Zn₃MgSe₄ (No. 215), Mg-site Ta, chemically ordered alloy by DD-RSH-CAM → dNN(Ta–Se) at q = 0 2.52 Å, off-centre displacement of the Ta atom at charge 0 0.38 Å